The recoil ejection of HfF from the surface of initially bare amorphous HfO2, then modified (O replaced by 2 F: 10.0 per nm²) (kick along the outward normal to the group HfF as a whole with ligands that it shared with its neighbours, which has 5 Hf-O, 2 Hf-F and 1 F-Hf bonds to the surface and whose Hf lies 3.97 Å below the highest atom, 1.19 nm² cell at 0 K, one trajectory after a recoil of 21.07 eV, the departing fragment being the kicked atoms with any ligands that hung on them, less any that have broken away) was studied in r2SCAN molecular dynamics (remark: may be off, as the trajectory didn't conserve energy well; a learned potential made the glass), where its magnetic moment within the departing fragment's atomic spheres (at 109.79 fs) equals 0.00 μB, its magnetic moment within the departing fragment's atomic spheres (at 130.51 fs) equals 0.00 μB, its magnetic moment within the departing fragment's atomic spheres (at 154.87 fs) equals 0.00 μB, its magnetic moment within the departing fragment's atomic spheres (at 191.81 fs) equals 0.00 μB, its magnetic moment within the departing fragment's atomic spheres (at 239.66 fs) equals 0.00 μB and its magnetic moment within the departing fragment's atomic spheres (at 298.92 fs) equals 0.00 μB.